molybdenum [Im-3m], freestanding nanowire (growth direction [100], diameter 1.26 nm), periodic cell containing 25 atoms by RPBE on rescaled r²SCAN geometries → N(E_F) 1.12 states/(eV atom)
scandium trialuminide [Pm-3m], freestanding 0.94-nm-thick (111)-oriented thin film, 4 monolayers by DFT (r2SCAN) → N(E_F) 0.558 states/(eV atom)
tantalum(III) nitride [P-6m2], freestanding nanowire (growth direction [10-10], diameter 0.99 nm), Ta18N18 per period, 36 atoms in total by DFT (r2SCAN) (remark: magnetic here, unlike the bulk, perhaps spuriously) → N(E_F) 0.186 states/(eV atom)
tungsten silicide [I4/mmm], randomly distributed Si vacancies, c = 3.2/100 per lattice site, or 5% relative to Si sites only by r²SCAN on PBEsol geometries → N(E_F) 0.35 states/(eV atom)
ditungsten nitride [I4_1/amd], random distribution of Al on the W sublattice, c = 6.2/100 per lattice site, or 9% relative to W sites only by DFT-PBEsol → N(E_F) 0.45 states/(eV atom)
iridium monosilicide [Pnma], random distribution of Ir on the Si sublattice, c = 3.0/100 per lattice site, or 6% relative to Si sites only by LDA on PBEsol geometries (remark: a cell changed shape, which a film might not allow) → N(E_F) 0.39 states/(eV atom)
aluminium [Fm-3m], freestanding nanowire (growth direction [110], diameter 1.28 nm), periodic cell containing 23 atoms by DFT (r2SCAN) → N(E_F) 0.482 states/(eV atom)
cobalt monosilicide [P2_13], randomly distributed Si vacancies, 12.0 per 100 lattice sites, i.e. 24% of the Si sublattice, ferromagnetic initialization by DFT-PBEsol → N(E_F) 0.79 states/(eV atom)
titanium(III) nitride [Fm-3m], freestanding 1.91-nm-thick (100)-oriented thin film, 9 monolayers by PBEsol on rescaled r²SCAN geometries → N(E_F) 0.388 states/(eV atom)
IrAl [Pm-3m], freestanding 0.75-nm-thick (100)-oriented thin film, 5 atomic planes, top and bottom surfaces terminated by aluminum by DFT (r2SCAN) (remark: magnetic here, unlike the bulk, perhaps spuriously) → N(E_F) 0.268 states/(eV atom)
WC [P-6m2], free-standing 1.09 nm diameter [2-1-10] nanowire, 26 atoms per repeat, as W13C13 by PBEsol on rescaled r²SCAN geometries (remark: functionals differ widely on its moments; its moments gain little, and may vanish with more k-points) → N(E_F) 0.449 states/(eV atom)
RhAl [Pm-3m], free-standing 2.32 nm thick (110) film, 11 atomic layers by PBEsol on rescaled r²SCAN geometries → N(E_F) 0.257 states/(eV atom)